Simulation summary

According to optB88-vdW//r²SCAN+rVV10, the reaction [C4H9S]* + Ru(EtCp)(dmpd) → dmpd* + [C4H9S]Ru(EtCp) (Ru(EtCp)(dmpd) = (2,4-dimethylpentadienyl)(ethylcyclopentadienyl)ruthenium) at a full inhibitor layer of butanethiol (bound by BuSH → C4H9S* + ½ H2; 5.7 per nm²), less one molecule per cell, on Ru(0001) (clean surface) (1.57 nm² cell) (remark: not checked against measurements; the separated products may be too high) has an E(separated products) − E(separated reactants) of 3.15 eV.
According to RPBE//rev-vdW-DF2, the ligand-dissociation step Mo(cyclo[C(CH2)CHCHCHCHCH])* ⟶ Mo* + cyclo[C(CH2)CHCHCHCHCH]* at the Mo(110) surface (remark: this method puts whole depositions too far uphill) has an energy change of the surface reaction, each species adsorbed on its own of -0.16 eV.